Computed values

| Compound | Case | Theory | Remark | Result |
|---|---|---|---|---|
| monoclinic HfO2 | defect pair of fluorine in an interstitial position and sulfur on the oxygen site (F_i–S_O), charge +1, on the O site with 3 Hf at 2.04 to 2.14 Å | DFT-r2SCAN | such values missed their lab check | initial-state O 1s binding-energy shift from the perfect crystal (one atom 3.4 Å from the defect's centre) 0.09 eV; initial-state O 1s binding-energy shift from the perfect crystal (one atom 3.6 Å from the defect's centre) 0.09 eV; initial-state O 1s binding-energy shift from the perfect crystal (one atom 3.8 Å from the defect's centre) 0.11 eV |
| GaN | palladium on the gallium site (PdGa), net spin 2 μB at charge +1 and 3 μB at charge 0 | DD-r²SCAN | - | mass-weighted displacement ΔQ between the charge states (+1/0) 1.25 amu^½ Å; largest displacement of an atom between the charge states (+1/0) 0.15 Å |